BiNaTeS [R3m]; r2SCAN+rVV10; ρ 5.87 g cm⁻³; formation energy with respect to competing phases 20 meV atom⁻¹; crystal binding energy relative to isolated atoms 3.06 eV atom⁻¹
Zn2La4CsGeAsO5 [P2_1/m]; r2SCAN; ρ 6.06 g cm⁻³; crystal binding energy relative to isolated atoms 5.30 eV atom⁻¹
Co2SiP [P2_1/c]; r2SCAN; ρ 6.50 g cm⁻³; formation energy with respect to competing phases -12 meV atom⁻¹; crystal binding energy relative to isolated atoms 4.89 eV atom⁻¹; total DOS at the Fermi energy 0.17 per eV per atom
Ag7Hg2 [P-3m1]; r2SCAN; ρ 11.42 g cm⁻³; formation energy with respect to competing phases 44 meV atom⁻¹; crystal binding energy relative to isolated atoms 2.29 eV atom⁻¹; total DOS at the Fermi energy 0.28 per eV per atom
Hf2W3Os [R-3m]; r2SCAN; ρ 17.13 g cm⁻³; crystal binding energy relative to isolated atoms 7.71 eV atom⁻¹; total DOS at the Fermi energy 0.611 per eV per atom
CrFeTeO6 [P4_2nm]; r2SCAN+U; ρ 5.76 g cm⁻³; formation energy with respect to competing phases 2 meV atom⁻¹
Sc6Nb2C7H [Fm-3m]; r2SCAN; ρ 4.66 g cm⁻³; crystal binding energy relative to isolated atoms 6.51 eV atom⁻¹; total DOS at the Fermi energy 0.129 per eV per atom
LaAg2GaS4 [I222]; r2SCAN; ρ 5.30 g cm⁻³; formation energy with respect to competing phases 54 meV atom⁻¹; crystal binding energy relative to isolated atoms 4.12 eV atom⁻¹
cobalt(IV) oxide [R-3m]; r2SCAN+U+rVV10; ρ 5.07 g cm⁻³; formation energy with respect to competing phases 200 meV atom⁻¹
Zn24S23 [Pm]; LDA; ρ 4.40 g cm⁻³; formation energy with respect to competing phases 33 meV atom⁻¹
Ga3Co2Li2 [I4/mmm]; PBEsol; ρ 6.21 g cm⁻³; formation energy with respect to competing phases 38 meV atom⁻¹; total DOS at the Fermi energy 0.49 per eV per atom
copper(II) telluride [P-3m1]; r2SCAN; ρ 6.42 g cm⁻³; formation energy with respect to competing phases 10 meV atom⁻¹; crystal binding energy relative to isolated atoms 3.16 eV atom⁻¹; total DOS at the Fermi energy 0.47 per eV per atom [lab value: CuTe (Pmmn): cohesive energy = 578 kJ/mol (heats of formation); CuTe (orthorhombic, Pmmn): density = 7.09 g/cm³ (298 K)]
Al5CuO8 [F-43m]; r2SCAN; ρ 4.20 g cm⁻³; formation energy with respect to competing phases 115 meV atom⁻¹; crystal binding energy relative to isolated atoms 6.09 eV atom⁻¹
Mn2Bi3SbSeS7 [P2_1/m]; r2SCAN+rVV10; ρ 5.99 g cm⁻³; formation energy with respect to competing phases 23 meV atom⁻¹; crystal binding energy relative to isolated atoms 3.56 eV atom⁻¹
PbSbF7 [P-1]; r2SCAN; ρ 5.53 g cm⁻³; formation energy with respect to competing phases 8 meV atom⁻¹; crystal binding energy relative to isolated atoms 3.84 eV atom⁻¹
Fe2O5Te [P-1]; r2SCAN+U; ρ 4.98 g cm⁻³; formation energy with respect to competing phases 86 meV atom⁻¹
PbTaZr2LuC3 [R-3m]; r2SCAN; ρ 10.46 g cm⁻³; formation energy with respect to competing phases 20 meV atom⁻¹; crystal binding energy relative to isolated atoms 6.98 eV atom⁻¹; total DOS at the Fermi energy 0.36 per eV per atom
SrLa3Hf2Ru2O12 [P1]; r2SCAN; ρ 7.93 g cm⁻³; formation energy with respect to competing phases 101 meV atom⁻¹; crystal binding energy relative to isolated atoms 6.70 eV atom⁻¹
Rh11Ti [P-3m1]; r2SCAN; ρ 11.83 g cm⁻³; formation energy with respect to competing phases 5 meV atom⁻¹; crystal binding energy relative to isolated atoms 5.61 eV atom⁻¹; total DOS at the Fermi energy 1.00 per eV per atom
Mg2SrBa5Si4O16 [P2/c]; r2SCAN; ρ 5.01 g cm⁻³; formation energy with respect to competing phases 27 meV atom⁻¹; crystal binding energy relative to isolated atoms 6.03 eV atom⁻¹
Au11Be6AgO24 [Cm]; r2SCAN+rVV10; ρ 8.82 g cm⁻³; formation energy with respect to competing phases 81 meV atom⁻¹; crystal binding energy relative to isolated atoms 4.18 eV atom⁻¹
ordered Nd2Te0.5Se2.5 [I-4]; r2SCAN; ρ 6.59 g cm⁻³; formation energy with respect to competing phases 26 meV atom⁻¹
Y2IrGe [P21/m]; r2SCAN; ρ 8.20 g cm⁻³; formation energy with respect to competing phases 23 meV atom⁻¹; crystal binding energy relative to isolated atoms 5.75 eV atom⁻¹; total DOS at the Fermi energy 0.71 per eV per atom
Pa3Y2TlO12 [P-3m1]; r2SCAN; ρ 8.93 g cm⁻³; formation energy with respect to competing phases 14 meV atom⁻¹; crystal binding energy relative to isolated atoms 7.02 eV atom⁻¹
BeSrBaO3 [P2_1/c]; r2SCAN; ρ 5.03 g cm⁻³; crystal binding energy relative to isolated atoms 5.60 eV atom⁻¹
Zn2Ta9Mg4NaB24 [P6/mmm]; r2SCAN; ρ 7.57 g cm⁻³; formation energy with respect to competing phases 180 meV atom⁻¹; crystal binding energy relative to isolated atoms 6.23 eV atom⁻¹; total DOS at the Fermi energy 0.22 per eV per atom
Ti2MnN3 [I4/mmm]; r2SCAN; ρ 5.64 g cm⁻³; formation energy with respect to competing phases 17 meV atom⁻¹; crystal binding energy relative to isolated atoms 5.97 eV atom⁻¹; total DOS at the Fermi energy 0.34 per eV per atom
PtSbSe [P213]; r2SCAN; ρ 10.07 g cm⁻³; formation energy with respect to competing phases 19 meV atom⁻¹; crystal binding energy relative to isolated atoms 4.05 eV atom⁻¹; total DOS at the Fermi energy 0.44 per eV per atom
MgCdZnS3 [Cc]; r2SCAN+rVV10; ρ 3.73 g cm⁻³; formation energy with respect to competing phases 22 meV atom⁻¹; crystal binding energy relative to isolated atoms 3.46 eV atom⁻¹
Mg22LuNd6 [R3m], spin polarization neglected; r2SCAN; ρ 3.45 g cm⁻³; total DOS at the Fermi energy 0.647 per eV per atom
InPt2Sc [P6_3/mmc]; r2SCAN; ρ 12.22 g cm⁻³; formation energy with respect to competing phases 30 meV atom⁻¹; crystal binding energy relative to isolated atoms 5.44 eV atom⁻¹; total DOS at the Fermi energy 0.57 per eV per atom
V2O5 [Ama2]; r2SCAN; ρ 3.32 g cm⁻³; formation energy with respect to competing phases 12 meV atom⁻¹; crystal binding energy relative to isolated atoms 5.83 eV atom⁻¹ [lab value: V2O5 (Pmmn): cohesive energy = 5.68 eV per atom (atomization enthalpy at 298 K, from measured heats, thermochemical cycle); V2O5 (orthorhombic, Pmmn): density = 3.36 g/cm³]